Q: What does PBEsol give for the band of the Ga-O stretch of O bonded to Ga and Si (mixed with the Si-O stretch of O bonded to Ga and Si; one mode per cell) at the reacting site before the step O-H* + O-SiH3* → (O)2SiH2* + H2 (earlier: SiH3(NiPr2) binds at O-H and loses NiPr2 as HNiPr2) on amorphous InGaZnO4 surface model (OH coverage = 6.9 nm⁻²) (in-plane cell area of 1.2 nm²) (remark: not checked against measurements; one small patch, and a learned potential made the glass)?
A: The integrated IR absorption intensity per cell, polarised along the surface normal is 2.5 km/mol.

Task: estimate the r2SCAN ΔSCF on r2SCAN+rVV10 geometries result for a surface O atom (bonded to Hf, and to Zr of the adsorbate; 0.3 Å above the adsorbate-free surface's top heavy atom) beside the adsorbed product of the step O-H* + O-Zr(C5H5)(NMe2)2* → (O)2Zr(C5H5)(NMe2)* + HNMe2 (earlier: ZrCp(NMe2)3 binds at O-H and loses NMe2 as HNMe2) on hydroxylated monoclinic HfO2(-111), with 2.3 terminal OH and 2.3 bridging OH per nm² (coverage 0.76 per nm²) (remark: its lab check passed, but had no case like this; the product may have lower forms).
Answer: O 1s binding energy (referenced to the vacuum level of the adsorbate-free surface, calibrated to one measured line) 533.94 eV, O 1s core-level shift with respect to the substrate line -1.26 eV, initial-state O 1s chemical shift referenced to the substrate signal -1.18 eV and final-state contribution to the O 1s core-level shift relative to the substrate peak -0.08 eV

Task: estimate the HSE06 result for C_O in rutile tin dioxide (total magnetization 0 μB (charge +4) and 1 μB (charge +3), defect in a metastable atomic configuration at charges +4 and +3) (remark: it has rearranged away from the named sites; one charge is never the lowest (negative U); the same atoms are lower as another defect; such values missed their lab check).
Answer: structural relaxation energy of the q = +4 state from the atomic positions of the q = +3 state 1.36 eV, Huang–Rhys factor for lattice relaxation after the charge-state change +3 → +4, evaluated in charge state +4 40, energy of the effective phonon mode at charge +4, 1D configuration coordinate for the +4/+3 transition 30 meV and energy of the effective phonon mode at charge +3, 1D configuration coordinate for the +4/+3 transition 29 meV

Q: What does r2SCAN with semicore states give for an O atom (bonded to 2 In and 1 Zn at 1.86 to 2.15 Å) in amorphous In-Ga-Zn-O (In:Ga:Zn = 4:1:1) (no defects, quench #6) (remark: such values missed their lab check; a learned potential made the glass)?
A: The NQCC C_Q for ¹⁷O is 4.56 MHz.

Q: What does a mean-field microkinetic model on rev-vdW-DF2 (worse than guessing on published processes) give for Ir grown on Ir(211) by thermal ALD from (1,3-butadiene)(cyclopentadienyl)iridium followed by O2 and then H2 (doses: 10 Pa for 2 s then 100 Pa for 10 s then 100 Pa for 10 s, with 5 s purges) (remark: this model missed its lab check; every site acts as a step edge in the model; the precursor already loosens a ligand as it lands; the model has no sink for the precursor's carbon, so any that stays limits growth; no sign that the precursor is stable; the precursor may go on decomposing, so the real window may end far lower; the film may be impure; by-products leave only because the model's crowding weakens their binding; near this end, the outcome rests on a by-product's vapour pressure, which is very unsure; near this end, etching may be this functional's error)?
A: The upper temperature limit of the ALD window (scanned from 50 to 400 °C) is 375 °C.

Task: estimate the r2SCAN+rVV10 result for the etch step (*Si)2(*SiCl)SiCl + HCl(g) → (*Si)2SiCl2 + *SiHCl (HCl breaking the Si-Si dimer bond; doped with As; As in place of a subsurface Si, two bonds from the site) on (2×1)-reconstructed Si(100) surface with each dimer atom capped by a single Cl (simulation cell of 1.18 nm²) (remark: a state is metallic, and so sensitive to the k-mesh; for very heavy doping, and the dopant's effect is uncertain by about 0.1 eV).
Answer: μ⊥(products adsorbed) − μ⊥(initial surface) per cell, positive toward the vacuum 0.01 e Å

Q: What does rev-vdW-DF2 give for the band of the Si-O stretch of OH bonded to Hf and Si (one mode per cell) at the reacting site before the step O-HfCl3* + H2 → O-HfHCl2* + HCl (earlier: HfCl4 binds at O-H and loses Cl as HCl) on (101)-oriented alpha-cristobalite SiO2 with 4.9 Q3 Si-OH surface sites per nm² (in-plane cell area of 1.6 nm²) (remark: such values missed their lab check in r2SCAN+rVV10; less sure, as it couples to atoms that were held)?
A: The harmonic frequency is 799 cm-1.

Q: What does r2SCAN+rVV10 give for the band of the symmetric Al-O stretch of OH bonded to two Al (one mode per cell) on amorphous Al2O3 surface model (OH coverage = 7.2 nm⁻²) (in-plane cell area of 1.1 nm²) (remark: not checked against measurements; one small patch, and a learned potential made the glass; less sure, as it couples to atoms that were held)?
A: The integrated IR absorption intensity per cell, polarised along the surface normal is 11 km/mol.

Q: What does transition-state theory on HSE06-D3(BJ)//r2SCAN+rVV10 give for the etch step (*N)3SiF + HCl(g) → (*N)2SiClF + *NH (HCl breaking the Si-N back bond) on amorphous Si3N4 substrate covered with NH2 at 4.3 per nm² and NH at 4.3 per nm² (attack on the 1.73 Å bond of the Si with pre-reaction bonds to F (1.60 Å) and N (1.73, 1.76, 1.78 Å), in a cell of 1.16 nm²) (remark: r2SCAN+rVV10 missed its lab check on barriers; a higher saddle may lie on the way; a lower path may exist; a proton is already shared or passed in the adsorbed state; its edge-sharing tetrahedra may be unusually reactive; one patch of a glass that a learned potential made; one site of one small amorphous model; the surface is metastable, as it has a lower form)?
A: The log10 of the forward rate constant (s⁻¹) at 25 °C, starting from the adsorbed reactant is -15.7, the log10 of the forward rate constant (s⁻¹) at 250 °C, starting from the adsorbed reactant is -3.6 and the log10 of the forward rate constant (s⁻¹) at 600 °C, starting from the adsorbed reactant is 2.9.

Q: What does LDA on rescaled PBEsol geometries give for the step edge parallel to [1-210] (vicinal tilt toward (10-10)) between (10-11) terraces of cobalt (space group P63/mmc) (one-layer step derived from non-reconstructed vicinal (30-32), 12.5 Å terraces capped by a narrowly spaced plane pair, second most energetically favorable edge termination at the PBEsol level, its lowest-coordination site being Co with 6 nearest neighbors) (remark: the same calculation in r2SCAN+rVV10 missed its lab check; depends on the convention for the terraces' area, here their perpendicular projection)?
A: The ledge formation energy per edge repeat unit is 548 meV and the step formation energy β per unit length is 225.6 meV/Å.

Q: What does r²SCAN give for the Cl_C–B_C complex in 4H-silicon carbide (space group P63mc) (4H polytype, charge -1, C1 symmetry, local vibrational mode: the only one, mainly a stretch of Si-B) (remark: may lie within the host's longitudinal optical band)?
A: The fraction of the mode's kinetic energy localized on the defect's B atom is 0.61, the fractional contribution to the mode kinetic energy from a Si neighbour 1.85 Å away from the B of the defect is 0.13 and the angle of the mode eigenvector to the crystallographic c axis at the defect's boron atom is 29 degrees.

Task: estimate the rev-vdW-DF2 result for the reaction (CH3)2NNH2* → N(CH3)2* + NH2* on Ru(0001) precovered with 9.8 NH per nm² (1.02 nm² cell) (remark: this method missed its lab check on clean surfaces' barriers; the layer rearranges into a higher form than its reference, and a lower one may exist; any barrier to entering the layer is left out).
Answer: transition-state energy relative to the gas-phase reactant 0.06 eV

Q: What does HSE06 give for Li on Zn's site next to N on O's site in wurtzite ZnO (space group P63mc) (charge -1, spin 1/2, about C3v symmetry, nucleus: O with 1 Li at 1.92 Å and 3 Zn at 1.93 to 1.94 Å, 3.35 Å from the atom with the most spin, mean of 3 alike)?
A: The ¹⁷O Fermi contact term is -1.59 MHz, the A_dip(¹⁷O) (A∥ = A_iso + 2A_dip) is -1.17 MHz, the ¹⁷O nuclear quadrupole coupling e²Qq/h is 2.80 MHz, the electric field gradient asymmetry parameter is 0.05, the Voronoi atomic spin population ρ is 0.005 electrons and the local p-channel spin population (PAW-sphere projection) is 0.005 electrons.

Q: What does r2SCAN on PBEsol geometries give for randomly distributed Cu_W substitutional defects in tungsten (space group Im-3m) (defect-to-lattice-site ratio 3.0:100)?
A: The approximate relative contribution of tungsten to the PDOS at EF is 97 % and the approximate relative contribution of copper to the PDOS at EF is 3 %.

Task: estimate the r2SCAN on HSE06 geometries result for vanadium at the Ti position in rutile (titanium dioxide) (charge -1, spin 1, about D2h symmetry, nucleus: O with 2 Ti at 1.91 to 1.93 Å and 1 V at 2.00 Å, 2.0 Å from the atom with the most spin, mean of 2 alike) (remark: in a test radical the isotropic part was over 25% off the all-electron value).
Answer: ¹⁷O Fermi contact term 1.91 MHz and A_dip(¹⁷O) (A∥ = A_iso + 2A_dip) 1.16 MHz

Q: What does transition-state theory on PBEsol with r2SCAN+rVV10's prefactor give for isolated W(ads) on biaxially strained Cu(110) (ε = −3%, compressive) (remark: not checked against measurements; the adatom is metastable, as it's lower once it enters or rearranges the surface; the adatom is partly embedded, or the surface buckles under it; the prefactor is assumed, and may be tenfold off)?
A: The hopping rate per path in the easiest direction at 25 °C is 560000 s⁻¹, the hopping rate per path in the easiest direction at 100 °C is 1.5e+07 s⁻¹, the hopping rate per path in the easiest direction at 250 °C is 6.1e+08 s⁻¹ and the hopping rate per path in the easiest direction at 400 °C is 4.8e+09 s⁻¹.